MgZnCd2F8 [Immm] / DFT-PBEsol / average volume per atom: 13.3 A^3/atom
ordered Ta0.5Nb0.5Co3 [P-6m2], O_i^{0} center, calculated in a cell of 24 atoms / DFT (r2SCAN) / density of states within about 0.4 eV of the Fermi energy: 0.868 states/eV per atom
OsSbSe(001) slab [P2_1/c], 5.9 Å slab / DFT-PBEsol / E_surf: 1.20 J m⁻²
M'-YTaO4 [P2/c], (010) surface, 10.8 Å film / DFT-PBEsol / CBM depth below vacuum: 3.54 eV
FeNiB2 [Pmn21], (100) surface, 4.6 Å film / RPBE (remark: doubtful) / density of states within about 0.2 eV of the Fermi energy: 0.466 states/eV per atom
ordered Sn0.5Ge0.125Si0.375 [R3m], In_Sn center (site 1 of 4), 25% In doping, +1% biaxial strain in the (0001) plane / DFT-PBE / density of states within about 0.4 eV of the Fermi energy: 0.243 states/eV per atom
beta-Si3N4 [P63/m], neutral Si vacancy, 42-atom cell / DFT-PBE / average nearest-neighbor outward relaxation at the defect site: 0.116 Å / displacement d_max of the most displaced host atom: 0.184 Å
AuLiZn2 [Fm-3m], neutral Au-on-Zn antisite, 32-atom cell, from the pure elements / PBE+D3(BJ) (remark: doubtful: it includes the strain energy of another functional's geometry) / E_form: 0.00 eV
CoAuSe4(010) slab [P2_1/c], 9.0 Å slab / DFT-PBE / E_surf: 0.31 J m⁻²
VTaC2 [P4/mmm] / DFT (r2SCAN) (remark: without LO-TO splitting) / highest phonon wavenumber at q = 0 (without LO–TO splitting): 689 cm⁻¹
Ge2SnSiO8 [Pmmm] / SevenNet-0 (machine-learned potential) / formation energy from the elements: -1.83 eV per atom
Ti2CoAl3 [P4mm], Zn_Al center (next to 8 Al, 1 Co and 4 Ti), 8.33% Zn doping / DFT (LDA) / density of states within about 0.4 eV of the Fermi energy: 0.787 states/eV per atom / near-E_F spin polarization: -0.19 % / total magnetic moment per cell: 0.355 μ_B / max. atomic spin moment m_s: 0.117 μ_B